DFT results

underdense amorphous InGaZnO4 of density 5.53 g/cm³, O atom (bonded to 3 In and 1 Zn; 2.51 Å from the defect) at interstitial H (charge -1; as H on metal; nearest metals In at 1.8 Å, In at 2.0 Å, In at 3.3 Å, Zn at 3.4 Å and Ga at 3.4 Å) by HSE06 on r2SCAN geometries (remark: such values missed their lab check; a learned potential made the glass; usually not the lowest form at this charge) → quadrupole coupling C_Q of ¹⁷O 3.69 MHz